First-principles data

At the ωB97X-D3(BJ) level, gaseous Bi(NH2) (name: amidobismuth) shows a Bi–N separation of 2.126 angstrom.

According to ωB97X-D3(BJ), gaseous Bi(NMe2)⁺ (doublet, cation of: (dimethylamido)bismuth) has a Bi–N separation of 2.015 angstrom.

According to PBE0-D3(BJ), gaseous Bi(NCO)3 has a Bi-L bond length (L bound through N) of 2.124 angstrom, an IAO atomic charge at the Bi center of 1.42 e and a QTAIM charge on the central Bi of 1.78 e.

At the ωB97X-D3(BJ) level, gaseous Bi(NMe2)3 (name: tris(dimethylamido)bismuth) shows a Bi–N interatomic distance (central atom to ligand) of 2.120 angstrom, a narrowest N–Bi–N angle of 91 degrees and a θ_max(N–Bi–N) of 105 degrees.